crystal  symmetry  functional  remark  weighted surface energy γ̄ (Wulff shape) [J/m2]  Wulff area fraction of the main facet family [%]  Wulff shape flatness  elongation of the equilibrium crystal shape  sphericity Ψ of the equilibrium particle shape  ΔE_f (5 nm particle) [eV atom⁻¹]
tetragonal LiCuMgSiSe4  I-4, tetragonal  r2SCAN+rVV10  with most of the surface rearranged  0.60  34  1.24  1  0.94  -0.761